First-principles data

wurtzite GaN [P63mc], Li on Ga's site next to interstitial F, charge -2, spin 1/2, about Cs symmetry, nucleus: Ga with 4 N at 1.93 to 1.98 Å, 1.93 Å from the atom with the most spin, mean of 2 alike / PBEsol on HSE06 geometries (remark: the isotropic part lacks core polarization) / isotropic hyperfine parameter a(⁶⁹Ga): -67.3 MHz / anisotropic part (A∥ − a$_{iso}$)/2 of the ⁶⁹Ga hyperfine interaction: -1.21 MHz